DFT results

Fe7PdB4 in Immm, no. 71, near configuration
functional: SevenNet-0 (machine-learned potential)
pair interaction energy E_int (negative values indicate attraction): -0.439 eV

PtAu5Sn6Sb6 in R3, no. 146, near configuration
functional: HISS
remark: doubtful: it includes the strain energy of another functional's geometry
pair interaction energy E_int (negative values indicate attraction): 0.093 eV

Fr5RbH2Cl4 in P3m1, no. 156, far configuration
functional: r²SCAN
pair interaction energy E_int (negative values indicate attraction): 0.032 eV

Pt3Pd3S11Cl in P1, no. 1, far configuration
functional: HSE06+D3(BJ)
remark: doubtful: it includes the strain energy of another functional's geometry
pair interaction energy E_int (negative values indicate attraction): 0.187 eV

Fe5AgGe2 in P-4m2, middle pair
functional: CHGNet 0.3.0 (machine-learned potential)
pair interaction energy E_int (negative values indicate attraction): -0.204 eV

Hg7ZnAsTe7 in Cm, no. 8, far configuration
functional: GAM
remark: doubtful: it includes the strain energy of another functional's geometry
pair interaction energy E_int (negative values indicate attraction): 0.047 eV

H4Mn2P2SO9 in P1, middle pair
functional: GGA-PBEsol
remark: not the ground state; doubtful: the reference from which the result counts may be unsound
pair interaction energy E_int (negative values indicate attraction): 0.312 eV

In7FeP8 in Fmm2, no. 42, near configuration
functional: HSE12
remark: doubtful: it includes the strain energy of another functional's geometry
pair interaction energy E_int (negative values indicate attraction): 4.352 eV

Sc25Cd2N27 in Immm, no. 71, near configuration
functional: HSE
remark: doubtful: it includes the strain energy of another functional's geometry
pair interaction energy E_int (negative values indicate attraction): 0.064 eV

Zn4NiP7 in P1, no. 1, intermediate defect pair
functional: SG4
remark: doubtful: it includes the strain energy of another functional's geometry
pair interaction energy E_int (negative values indicate attraction): -0.834 eV

Zn6AgTi7O21 in P1, no. 1, intermediate defect pair
functional: PBEsol+U
remark: doubtful: it includes the strain energy of another functional's geometry
pair interaction energy E_int (negative values indicate attraction): -0.191 eV

W4Sn2TeS7Se4 in P1, no. 1, intermediate defect pair
functional: optB88-vdW
remark: doubtful: it includes the strain energy of another functional's geometry
pair interaction energy E_int (negative values indicate attraction): 0.183 eV

La8Sb2Se5S in Cm, no. 8, far configuration
functional: HSE12s
remark: doubtful: it includes the strain energy of another functional's geometry
pair interaction energy E_int (negative values indicate attraction): 0.036 eV

Zn11CdS2Se10 in P1, no. 1, intermediate defect pair
functional: GGA-PBEsol
remark: doubtful: the reference from which the result counts may be unsound
pair interaction energy E_int (negative values indicate attraction): -0.096 eV

Sc4B7C in Pmm2, no. 25, intermediate defect pair
functional: HISS
remark: doubtful: it includes the strain energy of another functional's geometry
pair interaction energy E_int (negative values indicate attraction): 0.131 eV

AlIn8As9 in Cm, middle pair
functional: PET-OMAD-S (machine-learned potential)
pair interaction energy E_int (negative values indicate attraction): -0.041 eV